First-principles data

an isolated pair of neutral F and Lu atoms, lowest electronic state found, spin-unrestricted; scalar-relativistic r2SCAN; net number of unpaired spins (1.5 Å apart): 0.00; net number of unpaired spins (1.6 Å apart): 0.00
pair of neutral Cl and Ge atoms in vacuum, spin treatment: unrestricted, state: lowest found; scalar-relativistic MP2 (remark: unlike r2SCAN's); net number of unpaired spins (0.5 Å apart): 1
pair of neutral Tc and Rh atoms in vacuum, spin treatment: unrestricted, state: lowest found; scalar-relativistic PBE0 (remark: unlike r2SCAN's); net number of unpaired spins (1.3 Å apart): 0.00; net number of unpaired spins (1.8 Å apart): 2
an isolated pair of neutral Cl atoms, lowest electronic state found, spin-unrestricted; scalar-relativistic r2SCAN; net number of unpaired spins (1.6 Å apart): 0.00; net number of unpaired spins (1.8 Å apart): 0.00; net number of unpaired spins (2 Å apart): 0.00
pair of neutral Y and Tc atoms in vacuum, spin treatment: unrestricted, state: lowest found; scalar-relativistic r2SCAN; net number of unpaired spins (1 Å apart): 0.00; net number of unpaired spins (1.1 Å apart): 0.00; net number of unpaired spins (1.2 Å apart): 0.00; net number of unpaired spins (1.3 Å apart): 0.00; net number of unpaired spins (1.4 Å apart): 0.00; net number of unpaired spins (1.5 Å apart): 0.00
pair of neutral Zr and La atoms in vacuum, spin treatment: unrestricted, state: lowest found; scalar-relativistic r2SCAN; net number of unpaired spins (1.4 Å apart): 3; net number of unpaired spins (1.5 Å apart): 3; net number of unpaired spins (1.6 Å apart): 3; net number of unpaired spins (1.8 Å apart): 1; net number of unpaired spins (2 Å apart): 1
pair of neutral Xe and W atoms in vacuum, spin treatment: unrestricted, state: lowest found; scalar-relativistic LDA (remark: unlike r2SCAN's); net number of unpaired spins (0.6 Å apart): 2; net number of unpaired spins (1.3 Å apart): 0.00; net number of unpaired spins (2.2 Å apart): 4; net number of unpaired spins (2.4 Å apart): 4
pair of neutral W and Re atoms in vacuum, spin treatment: unrestricted, state: lowest found; scalar-relativistic Hartree-Fock (remark: unlike r2SCAN's); net number of unpaired spins (0.6 Å apart): 3